Calculated properties

| Compound | Symmetry | Functional | Result |
|---|---|---|---|
| BiMgO(BO3) | Pnma | DFT-HSE06 | computed band gap 4.66 eV |
| Fe3Sn intermetallic | P63/mmc | OFR2 | computed band gap 0.00 eV |
| YBiZrO5 | R3m | HSE06 with spin-orbit coupling | uniaxial spin fraction at the CB edge (HSE06) 50 %; HSE06 spin splitting at the conduction band minimum 143 meV; HSE06 band gap including spin-orbit coupling 3.69 eV; spin splitting at the top of the valence band with the HSE06 hybrid functional 20 meV; linear spin-splitting coefficient at the conduction band minimum (HSE06) 0.86 eV Å; HSE06 overall share of conduction-band-edge spins along a single axis 50 % |
| Li2Sn2Te3 | R-3m | r2SCAN+rVV10 | atomic volume 28.2 Å³/atom |